DFT results

rev-vdW-DF2 run on Ir(acac)(CO)2* → Ir(CO)2* + acac* on Ir(111) with 11.2 Al per nm² preadsorbed, 1.61 nm² cell, acac: acetylacetonate (remark: this method missed its lab check on clean surfaces' barriers; the surface itself rearranges; a bond is so stretched that an adsorbate may be little more than its pieces; the layer rearranges into a higher form than its reference, and a lower one may exist; it may split as it lands; the search may have missed a lower arrangement of the layer; no saddle was found on the path) finished: forward barrier on the proposed reaction coordinate, measured from the adsorbed reactant = 0.08 eV
rev-vdW-DF2 run on the reaction Rh(C2H4)2(acac)* → Rh(C2H4)(acac)* + C2H4* on Rh(111) precovered with 7.6 CO per nm², 1.57 nm² cell, acac: acetylacetonate (remark: this method missed its lab check on clean surfaces' barriers; the barrier may be far too high, as the path may not begin at the reactant's lowest pose; a lower path may have been missed; no saddle was found on the path) finished: forward barrier on the proposed reaction coordinate, measured from the adsorbed reactant = 0.76 eV
RPBE//rev-vdW-DF2 run on reaction Co(cyclo[C(CHCH3)CHCHCHCH])(EtCp)* → Co(EtCp)* + cyclo[C(CHCH3)CHCHCHCH]* on Al/Co-terminated CoAl(110) (remark: may include the slab's own magnetism; no saddle, as the path falls straight to the products; the top lies below the separated reactants or products) finished: forward barrier on the proposed reaction coordinate, measured from the adsorbed reactant = -0.40 eV
rev-vdW-DF2 run on Al(CH3CH(CH2)CH3)(CH3)* -> Al(CH3)* + CH3CH(CH2)CH3* on D023-ZrAl3(110), Al terminated (remark: this method missed its lab check; no saddle, as the path falls straight to the products; the top lies below the separated reactants or products) finished: forward barrier on the proposed reaction coordinate, measured from the adsorbed reactant = -0.03 eV
RPBE//rev-vdW-DF2 run on reaction Al(CH3CH(CH2)CH3)(Cp)* → Al(CH3CH(CH2)CH3)* + (Cp)* on Al-terminated Ni2Al3(10-11) (remark: no saddle, as the path falls straight to the products) finished: forward barrier on the proposed reaction coordinate, measured from the adsorbed reactant = 0.07 eV
r2SCAN+rVV10//rev-vdW-DF2 run on RuCl2(CO)3* → RuCl(CO)3* + Cl* on the Al-terminated RuAl(100) surface with 1.9 CH3CH(CH2)CH3/nm² preadsorbed, 1.07 nm² surface supercell (remark: the same calculation in rev-vdW-DF2 missed its lab check on clean surfaces' barriers; it may split as it lands; no saddle was found on the path) finished: forward barrier on the proposed reaction coordinate, measured from the adsorbed reactant = 0.14 eV
RPBE//rev-vdW-DF2 run on the reaction Al(CH3CH(CH2)CH3)3* → Al(CH3CH(CH2)CH3)2* + CH3CH(CH2)CH3* on Al/Sc-terminated Al3Sc(111) precovered with 3.4 N(CH3)2 per nm², 2.03 nm² cell (remark: the layer rearranges into a higher form than its reference, and a lower one may exist; the barrier may be far too high, as the top wasn't joined to the reactant; getting through the layer probably has a higher barrier; no saddle, as the path falls straight to the products; the reactant is unbound in this method, so this means little) finished: forward barrier on the proposed reaction coordinate, measured from the adsorbed reactant = 3.00 eV
rev-vdW-DF2 run on Co(CH2CHCH2)(CO)3* → Co(CH2CHCH2)(CO)2* + CO* on I-precovered, Si-terminated CoSi2(111) (6.1 I/nm²), 1.49 nm² surface supercell (remark: this method missed its lab check on clean surfaces' barriers; the barrier may be far too high, as the path may not begin at the reactant's lowest pose; the layer rearranges into a higher form than its reference, and a lower one may exist; the search may have missed a lower arrangement of the layer; no saddle was found on the path) finished: forward barrier on the proposed reaction coordinate, measured from the adsorbed reactant = 0.87 eV, apparent activation energy along the proposed path, relative to the reactant in the gas phase = 0.43 eV
optB88-vdW//rev-vdW-DF2 run on reaction RhCl* → Rh* + Cl* on Si-terminated MnP-type RhSi(011) (axes b < a < c) precovered with 7.6 Cl per nm², 1.58 nm² surface supercell (remark: the same calculation in rev-vdW-DF2 missed its lab check on clean surfaces' barriers; the surface itself rearranges; the layer rearranges into a higher form than its reference, and a lower one may exist; the barrier may be too high, as the path starts above the reactants' lowest state; no saddle, and the path may rise further) finished: forward barrier on the proposed reaction coordinate, measured from the adsorbed reactant = 2.55 eV
RPBE//rev-vdW-DF2 run on the reaction Mo((CH3)3CN)2* → Mo((CH3)3CN)* + (CH3)3CN* on Si-terminated Mo5Si3(110) (remark: no saddle, as the path falls straight to the products) finished: forward barrier on the proposed reaction coordinate, measured from the adsorbed reactant = 0.03 eV
optB88-vdW//rev-vdW-DF2 run on dissociation of adsorbed SiHBr2 into SiHBr* and Br* on Si-terminated t-WSi2(112) (tetragonal) (remark: the same calculation in rev-vdW-DF2 missed its lab check; no saddle, as the path falls straight to the products) finished: forward barrier on the proposed reaction coordinate, measured from the adsorbed reactant = 0.22 eV
optB88-vdW//rev-vdW-DF2 run on the reaction Cu(cyclo[CH2CH2CHCHCH2CHCHCH])(hfac)* → Cu(hfac)* + cyclo[CH2CH2CHCHCH2CHCHCH]* on Al/Cu-terminated η2-CuAl(001) (axes b < c < a), hfac: hexafluoroacetylacetonate (remark: the same calculation in rev-vdW-DF2 missed its lab check; close to its periodic image, so may depend on the cell's size; no saddle, and the path may rise further) finished: forward barrier on the proposed reaction coordinate, measured from the adsorbed reactant = 0.19 eV
rev-vdW-DF2 run on bond-breaking step that turns adsorbed SiHCl into adsorbed SiH plus chlorine adatom on Si/Ti-terminated Ti5Si3(0001) (remark: this method missed its lab check; the program warned about an electronic state; no saddle, and the path may rise further) finished: forward barrier on the proposed reaction coordinate, measured from the adsorbed reactant = 0.15 eV
rev-vdW-DF2 run on the reaction SiClI* → SiCl* + I* on Si/Ti-terminated C54-TiSi2(131) (axes a < b < c) (remark: this method missed its lab check; no saddle was found on the path; further bonds break past the saddle) finished: forward barrier on the proposed reaction coordinate, measured from the adsorbed reactant = 0.00 eV
rev-vdW-DF2 run on Al(C2H5)3* → Al(C2H5)2* + C2H5* on the (110) face of IrAl, Al/Ir-terminated, with 2.9 CH2CHCH2 nm⁻² preadsorbed, 1.02 nm² surface supercell (remark: this method missed its lab check on clean surfaces' barriers; an adsorbed state may be short-lived; it may split as it lands; the barrier may be too high, as the path starts above the reactants' lowest state; the layer rearranges into a higher form than its reference, and a lower one may exist; no saddle was found on the path) finished: forward barrier on the proposed reaction coordinate, measured from the adsorbed reactant = 1.02 eV
RPBE//rev-vdW-DF2 run on surface reaction cyclo[C(CH3)(NCH3)N(CH3)SiH](ads) → cyclo[C(CH3)(NCH3)N(CH3)Si](ads) + H(ads) on Co(0001) (remark: no saddle was found on the path; the top lies below the separated reactants or products) finished: forward barrier on the proposed reaction coordinate, measured from the adsorbed reactant = -0.01 eV
r2SCAN+rVV10//rev-vdW-DF2 run on H2O2(ads) → 2 OH(ads) on Mo(110) with 10.7 preadsorbed O atoms per nm², 1.12 nm² surface supercell (remark: the same calculation in rev-vdW-DF2 missed its lab check on clean surfaces' barriers; an adsorbed state may be short-lived; the layer has a lower arrangement that the search missed; no saddle, as the path falls straight to the products; the top lies below the separated reactants or products) finished: forward barrier on the proposed reaction coordinate, measured from the adsorbed reactant = -0.01 eV
r2SCAN+rVV10//rev-vdW-DF2 run on SiHCl3* → SiCl3* + H* on Ni-precovered Ni/Si-terminated NiSi(111) (7.8 Ni/nm²), 1.16 nm² surface supercell (remark: the same calculation in rev-vdW-DF2 missed its lab check on clean surfaces' barriers; an adsorbed state may be short-lived; it may split as it lands; no saddle, as the path falls straight to the products) finished: forward barrier on the proposed reaction coordinate, measured from the adsorbed reactant = 0.10 eV
RPBE//rev-vdW-DF2 run on SiBr2N(CH3)2* → SiBrN(CH3)2* + Br* on Si-terminated HfSi(210) (b < c < a) (remark: a bond is so stretched that an adsorbate may be little more than its pieces; no saddle was found on the path; the top lies below the separated reactants or products) finished: forward barrier on the proposed reaction coordinate, measured from the adsorbed reactant = -0.01 eV
r2SCAN+rVV10//rev-vdW-DF2 run on Hf(HF)NF* formation from Hf(NH)F2* on Hf/N-terminated HfN(100) (remark: the same calculation in rev-vdW-DF2 missed its lab check; probably too high; no saddle, and the path may rise further) finished: forward barrier on the proposed reaction coordinate, measured from the adsorbed reactant = 2.70 eV
optB88-vdW//rev-vdW-DF2 run on reaction Al(iPr-amd)(C2H5)* → Al(iPr-amd)* + C2H5* on Al-terminated NiAl(100), iPr-amd: N,N'-diisopropylacetamidinate (remark: the same calculation in rev-vdW-DF2 missed its lab check; the barrier may be far too high, as the top wasn't joined to the reactant; no saddle, as the path falls straight to the products) finished: forward barrier on the proposed reaction coordinate, measured from the adsorbed reactant = 1.13 eV
optB88-vdW//rev-vdW-DF2 run on decomposition of adsorbed MoCl4 to adsorbed MoCl3 and adsorbed Cl on silicon-terminated Mo3Si(110) with 8.9 preadsorbed silicon atoms per square nanometer, 1.35 nm² surface supercell (remark: the same calculation in rev-vdW-DF2 missed its lab check on clean surfaces' barriers; no saddle was found on the path; the top lies below the separated reactants or products) finished: forward barrier on the proposed reaction coordinate, measured from the adsorbed reactant = -0.03 eV, apparent activation energy along the proposed path, relative to the reactant in the gas phase = -2.15 eV, coverage-induced shift of the proposed path's energy maximum (vs. clean surface, gas-phase reference) = 0.88 eV